{"compound": "Mg3CdTe4", "space_group": "P-43m", "system": "O_i center, atomically ordered alloy", "method": "DD-RSH-CAM", "nearest-neighbor O-Te distance (charge state +1) [Å]": 1.92, "nearest-neighbor O-Mg distance (charge state 0) [Å]": 1.92, "nearest-neighbor O-Mg distance (charge state -2) [Å]": 1.92}